## Li3Ge [Fm-3m]
DFT (PBEsol) results
elastic constant C44: 46.52 GPa
Poisson's ratio (Hill average): 0.205

## HfTa2Pt2S10 [C2/m], 4.5 GPa
rev-vdW-DF2 results
density of states within about 0.4 eV of the Fermi level: 0.289 states/eV per atom